First-principles data

substitutional N at the O site in low-density amorphous InGaZnO4 (ρ = 4.75 g/cm³) (averaged over sites) was studied in DD-PBE0 (remark: a learned potential made the glass; not checked against measurements, and a related check on crystals missed; a single hole may be bound too weakly), where its Ec − ε(+/0) equals 1.93 eV, its Ec − ε(0/−) equals 1.28 eV, its ε(+/0) − Ev equals 2.22 eV and its ε(0/−) − Ev equals 2.87 eV.
Within r²SCAN, the 12 In atoms in a-In–Ga–Zn–O with cation ratio In:Ga:Zn = 1:1:4 (undefected host, quenched structure no. 3) (remark: not checked against measurements; a learned potential made the glass) is found to have an average initial-state In 1s binding energy shift of the 8 atoms coordinated by 5 O, relative to the average over all In atoms of 0.09 eV and an average initial-state In 1s binding energy shift of the 4 atoms coordinated by 6 O, relative to the average over all In atoms of -0.18 eV.
Within GGA-PBEsol, (Mg, Ti) co-doped layered hexagonal GaN with 8.33% Mg and 8.33% Ti on the cation sites, layers held flat (fully relaxed Ga40Mg4Ti4N48 supercell, one special quasi-random structure) (remark: not checked against measurements) is found to have an energy relative to the wurtzite phase of 331.3 meV per formula unit.
Within RPBE//r2SCAN+rVV10, the reaction (O)2AlEt* + H2O → (O)2Al(OH)* + C2H6 (co-reactant's ligand exchange; following O-H* + AlEt3 → O-AlEt2* + C2H6 and then O-H* + O-AlEt2* → (O)2AlEt* + C2H6; the grafted Al is bonded to one Al, two O and one OH of the surface) on hydroxylated α-Al2O3(0001), with 15.3 bridging OH per nm² (1.37 nm² cell) (remark: r2SCAN+rVV10 missed its lab check on barriers; a higher saddle may lie on the way; the saddle covers only a later part of the step) is found to have an activation barrier relative to the adsorbed state of 0.99 eV, a relative energy of the transition state (zero = separated reactants) of 0.73 eV and a reverse activation energy from the adsorbed products of 1.53 eV.
Within r2SCAN + Landauer transport, an asymmetric grain boundary in MnP-type NiSi with boundary planes (3 -2 5) and (-4 -1 5) and a misorientation angle of 66° (remark: this method missed its lab check on pure metals' clean boundaries; a lower structure may exist; may depend on the cell's size; may not be converged) is found to have a specific resistance (resistance × area) of 1.91 fΩ m², a R̄ (incident from (3 -2 5) grain) of 53.0 %, a R̄ (incident from (-4 -1 5) grain) of 54.2 % and a Landauer conductance per unit area of 0.2815 ×10¹⁵ S/m².
BaAl2Si2 (space group Cmcm, no. 63) (relaxed using the r2SCAN functional, a the shortest axis and b the longest) was studied in r²SCAN, where its specific Sharvin conductance, (001) plane equals 0.111 ×10¹⁵ S/m², its specific Sharvin conductance, (100) plane equals 0.151 ×10¹⁵ S/m², its specific Sharvin conductance, (010) plane equals 0.132 ×10¹⁵ S/m², its specific Sharvin conductance, (110) plane equals 0.150 ×10¹⁵ S/m², its specific Sharvin conductance, (101) plane equals 0.147 ×10¹⁵ S/m² and its specific Sharvin conductance, (011) plane equals 0.121 ×10¹⁵ S/m².
Within r2SCAN+rVV10, the reaction O-H* + HfCp2Cl2 → O-Hf(C5H5)2Cl* + HCl (HfCp2Cl2 = dichlorobis(cyclopentadienyl)hafnium) at a full inhibitor layer of butanethiol (bound by BuSH + OH* → C4H9S* + H2O; 3.3 per nm²), less one molecule per cell, on amorphous HfO2 with 6.7 OH/nm² (slab cell with a surface area of 1.19 nm²) (remark: not checked against measurements; one patch of a glass that a learned potential made) is found to have a reaction energy from the separated reactants to the separated products of -0.08 eV.
Within scalar-relativistic r2SCAN, an isolated pair of neutral Cl and Nb atoms (lowest electronic state found) is found to have an ε_HOMO(R = 0.6 Å) of -3.94 eV, an ε_HOMO(R = 0.7 Å) of -3.87 eV, an ε_HOMO(R = 0.8 Å) of -3.95 eV, an ε_HOMO(R = 0.9 Å) of -3.93 eV, an ε_HOMO(R = 1 Å) of -3.73 eV and an ε_HOMO(R = 1.1 Å) of -3.35 eV.
Within r2SCAN + a wind-force scattering model, the exchange of a solute Pt atom with a neighboring W vacancy in W (space group Im-3m, no. 229) (2.74 Å hop along (0.5, 0.5, 0.5) in fractional coordinates) (remark: this method missed its lab check; its sign is often wrong in transition metals) is found to have a K (= Z*w·ρ, j ∥ jump direction, negative along the electron flow) of -335 μΩ·cm.
The Ta_i defect in Dy2O3 (space group Ia-3, no. 206) was studied in HSE, where its Ta–O nearest-neighbour bond length for charge -1 equals 2.31 Å.
gaseous Nb(SH)⁺ (quartet, cation of: (sulfanyl)niobium) was studied in ωB97X-D3(BJ), where its niobium–sulfur distance equals 2.281 Å.
A surface Ru atom (bonded to H, 6 Al and 4 Ru; level with the adsorbate-free surface's top heavy atom; one of 2 alike) beside reacted AsH3 (split into AsH (on Al and Ru) and 2 × H (on Ru)) on clean (110) surface of RuAl (at a coverage of 1.00/nm²) was studied in r2SCAN ΔSCF on r2SCAN+rVV10 geometries (remark: its lab check passed, but had no case like this; its calibration, in a metal, may not carry over; other products may be lower), where its Ru 3d5/2 core-level binding energy relative to EF (calibrated against one experimental peak) equals 278.65 eV.
Within RPBE on rescaled PBEsol geometries, a free-standing (110) slab, 0.8 nm thick, of CoAl (space group Pm-3m, no. 221) (4 atomic layers thick, top surface covered by an ordered hydrogen overlayer at 8.9 atoms nm⁻²) is found to have a N(EF) per atom of the conductor of 0.747 states/(eV atom).
Within HISS, an O vacancy near the interface of amorphous SiO2 on amorphous InGaZnO4 (2.2 Å into the amorphous InGaZnO4 from interface 2, at a site bonded to 1 Ga + 2 Zn, Fermi level at the VBM of amorphous InGaZnO4, against O2 molecules) (remark: one site in one model; the defect moves or rebonds away from this site; not converged with the cell's size; an unsure charge correction; a lower structure may be missing; not checked against measurements) is found to have an E_form(q = +2) of -2.60 eV.
Within LAK on r2SCAN geometries, a Ga atom (bonded to 4 O; 2.77 Å from the defect) at interstitial H (charge +1; as a hydroxyl; nearest metals Ga at 2.5 Å, Ga at 2.7 Å, In at 2.7 Å, In at 2.7 Å and Ga at 2.8 Å) in a-InGaO (In:Ga = 1:1) (remark: such values missed their lab check; a learned potential made the glass) is found to have a NQCC C_Q for Ga-71 of -11.2 MHz.
Within HISS, the Ni_Al defect in AlN (spin-polarized, total moment 2 μB at charge state -1 and 1 μB at charge state -2) is found to have a generalized coordinate change ΔQ, charge states -1/-2 of 1.15 amu^½ Å and a maximum ionic displacement between the -1 and -2 charge states of 0.13 Å.
Vacancies created by randomly removing Pt atoms in Pt2Si (space group I4/mmm, no. 139) (c = 6.1/100 per lattice site, or 9% relative to Pt sites only, static ions, directional average) was studied in r2SCAN + Kubo-Greenwood on PBEsol geometries (remark: not checked against measurements; spin-orbit coupling, which is left out, would probably raise it; even the perfect host changes shape in PBEsol, so it may not keep this structure), where its residual (zero-temperature) resistivity equals 47.9 μΩ·cm and its ratio of residual resistivity ρ0 to defect content equals 7.9 μΩ cm per % of sites.
Within RPBE on rescaled r2SCAN geometries, a free-standing (11-20) slab, 1.1 nm thick, of Os (space group P63/mmc, no. 194) (8-atomic-layer-thick film) (remark: this method missed its lab check on elements' work functions; the relaxation wasn't fully converged) is found to have a Φ of 4.62 eV.
monoclinic (P21/c) ZrO2 with Gd on 6.25% of the cation sites and compensating vacancies on 1.56% of the O sites (stress-free, one quasi-random Zr30Gd2O63 cell) was studied in HSE, where its ⟨ε^S⟩, static relative permittivity equals 19.1, its smallest principal component of the clamped static dielectric tensor equals 16.5, its intermediate principal clamped static permittivity ε^S equals 19.6 and its largest principal static dielectric constant at fixed strain equals 21.3.
Within r²SCAN, an O atom (bonded to 1 Ga and 2 Zn; 3.18 Å from the defect) at an O vacancy holding one H (charge -1; as H on metal; the missing O was bonded to 3 Ga; nearest metals Ga at 1.4 Å, In at 2.1 Å, Zn at 2.4 Å, Ga at 3.3 Å and Ga at 3.4 Å) in amorphous In-Ga-Zn oxide (In:Ga:Zn = 1:3:2) (remark: such values missed their lab check; a learned potential made the glass; metals trap two of the electrons, and in HSE06 such forms are almost never as stable as charge +1) is found to have a ¹⁷O quadrupole coupling C_Q (eQV_zz/h) of 5.78 MHz and an EFG asymmetry parameter η of 0.54.
Within one-shot HSE06 on r2SCAN+rVV10 orbitals and geometries, a free-standing (101) film of 8 cation layers cut from polar orthorhombic (Pca21) Hf0.5Zr0.5O2 (polar axis c, Hf and Zr in alternate planes, at +3% biaxial strain, bare) (remark: this method missed its lab check; it may have no barrier to the lower form; only metastable; the k-mesh can miss a band edge) is found to have a bulk-referenced ionization potential of the positively polarized surface of 6.61 eV and an ionisation energy from the bulk band edge (polarisation's negative face) of 7.68 eV.
Within HSE06-D3(BJ)//r2SCAN+rVV10, the reaction HfH4* → Hf vacancy + HfH4(g) at a top Hf atom (originally bonded to 6 F) on HfF4(100) (1.52 nm² cell) (remark: not checked against measurements) is found to have an E_des(etch product) of 4.14 eV.
Within r2SCAN+rVV10, the reaction WF6 → WF5* + F* on bare TiN(100) slab (slab cell with a surface area of 1.16 nm²) (remark: not checked against measurements; the path was followed in a higher electronic state) is found to have a reaction energy from the separated reactants to the adsorbed products of -4.99 eV.
Within harmonic transition-state theory on rev-vdW-DF2, the reaction CHCHCHC(CH)CHC* + O* → CCHCHC(CH)CHC* + OH* on Ru(0001) (remark: this method missed its lab check on barriers) is found to have a log10(kf/s⁻¹) at 200 °C, per site at unit coverages of -2.0, a log10(kf/s⁻¹) at 300 °C, per site at unit coverages of 0.7, a log10(kf/s⁻¹) at 400 °C, per site at unit coverages of 2.6 and a log10 of the reverse rate constant in s⁻¹ at 300 °C, per site at unit coverages of 3.7.
the gas-phase reaction Al(CH3)BrCl → Al(CH3)Cl + Br was studied in CCSD(T)//PBE0-D3(BJ) (remark: not checked against measurements), where its reaction enthalpy at 298 K equals 428.1 kJ mol⁻¹.
A C atom (in a molecule with no bond to the surface; bonded to N and 3 C; one of 2 alike) of intact adsorbed SiH2(NHtBu)2 on α-cristobalite SiO2(101) with 4.9 single silanols per nm² (coverage 0.61 per nm²) was studied in r2SCAN on r2SCAN+rVV10 geometries, where its ground-state partial charge on C from Bader analysis equals 0.37 e, its final-state partial charge on C from Bader analysis, including the charge of the core hole equals -0.71 e and its adsorbate's uptake of Bader electrons in response to core ionisation (overstates the charge transfer) equals 0.07.
The Au_Ga defect in GaN (lowest-energy configuration for each charge state) was studied in DD-r2SCAN (remark: not checked against measurements), where its P_min (q = 0), lowest principal value of the elastic dipole tensor Pij (P > 0 for expansion) equals 7.2 eV, its intermediate eigenvalue of the elastic dipole tensor in charge state 0 (positive for lattice expansion) equals 7.8 eV and its maximum eigenvalue of the elastic dipole tensor Pij for q = 0 (positive = expansive) equals 15.3 eV.
the aqueous cleavage of the Si-O bond of Si(OSiH3)2(CH3)-OSiH3 (a cluster model of a low-k organosilicate) by H2O2 (keeping its O-O bond) (associative pathway, 3 additional explicit waters, etchant concentration 1 mol/L) was studied in ωB97M-V/C-PCM//B3LYP-D4 (remark: this method missed its lab check), where its maximum Gibbs energy rise from the reactants or any minimum to a later transition state at 25 °C equals 116.2 kJ mol⁻¹ and its log10 k (Eyring, per bond, k in s⁻¹, 25 °C, 1 M etchant) equals -7.6.
Within r²SCAN, an O atom (bonded to 3 In and 1 Ga; to 2 In and 1 Ga without the defect; 2.43 Å from the defect) at interstitial H (charge -1; as H on metal; nearest metals In at 1.9 Å, Ga at 2.0 Å, Ga at 2.1 Å, Ga at 2.8 Å and Zn at 3.4 Å) in a-In–Ga–Zn–O with cation ratio In:Ga:Zn = 4:2:3 (remark: not checked against measurements; a learned potential made the glass; usually not the lowest form at this charge; without the cell's charged background, about 0.2 eV higher per unit of positive charge; with the core hole its sign may differ) is found to have an initial-state O 1s core-level binding energy shift relative to the O average in the defect-free film of -0.06 eV and a defect-induced initial-state shift in the O 1s binding energy of the same atom of -0.27 eV.
Within r²SCAN, vacancy-mediated Fe diffusion in Mo (space group Im-3m, no. 229) (on the Mo sublattice, in a pair with one Mo vacancy) (remark: this method missed its lab check on differences between solutes) is found to have an activation energy for diffusion including vacancy formation, thermal equilibrium vacancies of 4.35 eV and a diffusion activation energy at constant vacancy concentration of 1.24 eV.
LiCa2Si3 (space group Pnnm, no. 58) (relaxed using the r2SCAN functional, c the shortest axis and b the longest) was studied in LAK, where its specific Sharvin conductance, (001) plane equals 0.294 ×10¹⁵ S/m², its specific Sharvin conductance, (100) plane equals 0.130 ×10¹⁵ S/m², its specific Sharvin conductance, (010) plane equals 0.0364 ×10¹⁵ S/m², its specific Sharvin conductance, (110) plane equals 0.0979 ×10¹⁵ S/m², its specific Sharvin conductance, (101) plane equals 0.275 ×10¹⁵ S/m² and its specific Sharvin conductance, (011) plane equals 0.274 ×10¹⁵ S/m².
Within HSE06 (partly with r2SCAN force constants) + T-matrix and Boltzmann transport, the Ag_Si defect in Si (charge state +1, free-carrier scattering neglected, defect concentration 1 × 10²⁰ cm⁻³) (remark: the same calculation in r2SCAN missed its lab check on dopants that give free carriers; may not be converged in the phonon mesh; rough, as its electronic state depends on the k-points; rough, as an atom is too loosely held to be harmonic; the force constants are rough) is found to have a κph at 300 K for a 20 nm phonon-boundary scattering length of 11.6 W/m·K, a κph at 300 K for a 100 nm phonon-boundary scattering length of 18.7 W/m·K and a κph at 300 K for a 1000 nm phonon-boundary scattering length of 23.3 W/m·K.